Compound & System & Functional & Remark & Result \\
\hline
Al(C2H5)(CH3)(ads) → Al(C2H5)(ads) + CH3(ads) on Al3Ti(110) with Al termination & - & RPBE//rev-vdW-DF2 & this method puts whole depositions too far uphill & reaction energy with each species adsorbed separately -0.05 eV \\
amorphous oxide with a metal composition of In:Ga:Zn = 1:4:1 & O atom (bonded to 1 In and 2 Ga; 3.02 Å from the defect) at an O vacancy holding two H (charge 0; as two H on metals; the missing O was bonded to 1 In and 2 Ga; nearest metals Ga at 2.1 Å, Ga at 2.4 Å, In at 2.5 Å, Ga at 2.9 Å and Ga at 3.3 Å) & LAK on r²SCAN geometries & such values missed their lab check; a learned potential made the glass & ¹⁷O quadrupole coupling constant (C_Q) 5.37 MHz \\
aqueous cleavage of the Si-P bond of SiH2(OH)-PH2 (a cluster model of phosphorus-doped silicon) by water & neat H₂O, associative path, 3 added explicit H₂O & PBE0-D3(BJ)/SMD//B3LYP-D4 & this method missed its lab check & largest free energy barrier at 25 °C measured from the reactants or any preceding minimum 88.8 kJ/mol; lg(k/s⁻¹) per bond from Eyring theory in pure H2O at 25 °C -2.8 \\
In-doped wurtzite GaN with In on 33.3% of cation sites & fully relaxed, one Ga32In16N48 SQS, uniform switching through the layered hexagonal (P6_3/mmc) structure & DFT (r2SCAN) & the same calculation in r2SCAN+rVV10 missed its lab check; real films switch at far lower fields & intrinsic coercive field for forward switching, from the steepest slope of the energy path 35.1 MV/cm; intrinsic switching field from the maximum slope of the energy path, backward 35.5 MV/cm \\
bare CoSi2(111), ending in a Si-Co-Si trilayer & N atom (bonded to N, and to Si and Co of the surface) of intact adsorbed N2O, coverage 0.91 per nm² & PBEsol ΔSCF on r²SCAN+rVV10 geometries & not checked against measurements; at best metastable, as a reacted form is lower & change in N 1s binding energy from that of N bonded to N in N2O vapour, after adding the surface's pre-adsorption work function -4.56 eV \\
splitting of Si(OSiH3)2F-OSiH3 (model cluster for SiO2) at its Si–O bond by aqueous HF with two etchant molecules taking part & with 3 extra water molecules treated explicitly, 1 mol L⁻¹ preassembled etchant, via an associative pathway & ωB97M-V/C-PCM//B3LYP-D4 & this method missed its lab check & largest free energy barrier at 25 °C measured from the reactants or any preceding minimum 75.1 kJ/mol; common logarithm of the transition-state theory (TST) rate per bond per second with 1 molar pre-associated etchant at 25 °C -0.4 \\
bare Ru(0001) & C atom (in C2H5S; bonded to 2 H, C and S) of the adsorbed product of the step EtSH → SEt* + H* (EtSH dissociates at a bond to H), coverage 0.99 per nm² & PBEsol ΔSCF on r²SCAN+rVV10 geometries & not checked against measurements; the product may have lower forms & core-level C 1s binding-energy shift (relative to C bonded to 2 H, C and S in gaseous EtSH, after adding the adsorbate-free surface's work function) -1.47 eV \\
ZrO2 (Pca2₁) doped with Si at 6.25% of the cation sublattice & (001) film, -3% biaxial strain, Zr30Si2O64 SQS cell, homogeneous polarization switching with polar and spacer layers interchanged & DFT (LDA) & not checked against measurements & ΔE_sw (switching barrier) 34.1 meV per formula unit; reaction energy of polarization switching, E_final − E_initial, without dopant rearrangement 0.0 meV per formula unit; P_s = ΔP/2 along the c axis 57.5 μC cm⁻² \\
a-TiO2 (4.1 OH/nm²) & reaction O-H* + Ti(NMe2)4 → O-Ti(NMe2)3* + HNMe2 (Ti(NMe2)4 = tetrakis(dimethylamido)titanium) at a full inhibitor layer of butanethiol (bound by BuSH + OH* → C4H9S* + H2O; 2.7 per nm²), lateral cell area: 1.46 nm² & r²SCAN+rVV10 & not checked against measurements; a lower path may exist; a surface atom is drawn up, over an unknown barrier; from a constrained structure, not a true saddle; one patch of a glass that a learned potential made; the top may be a constrained point on the way into the layer & TS energy relative to separated reactants -0.51 eV \\
Pd (single atom) / free-standing pristine 1L 1T-HfS2 & at the highest point of the minimum-energy path through the sheet & r²SCAN+rVV10 & - & magnitude of z relative to the sheet midplane 0.00 Å; atoms-in-molecules (AIM) charge on Pd -0.23 e; local magnetic moment on the Pd atom from Hirshfeld partitioning 0.00 μ_B; total magnetisation 0 μ_B; d_min(Pd–S) 2.37 Å; d_min(Pd–Hf) 2.47 Å \\
gallium(III) arsenide (GaAs) & Ti-for-Ga substitution & r²SCAN with HSE06 band edges & this method missed its lab check & max. stable charge state q 1 e; q_min (lowest stable charge state) -1 e \\
elemental silicon (Si) & Cu substitutional, charge state -1, free-carrier scattering neglected & HSE06 (partly with r²SCAN force constants) + T-matrix and Boltzmann transport & the same calculation in r2SCAN missed its lab check on dopants that give free carriers; rough, as its electronic state depends on the k-points; the force constants are rough & concentration of defects at which the phonon thermal conductivity at 300 K falls by 10% 1.4e+18 cm^-3; concentration of defects at which the phonon thermal conductivity at 300 K falls by 50% 3e+19 cm^-3 \\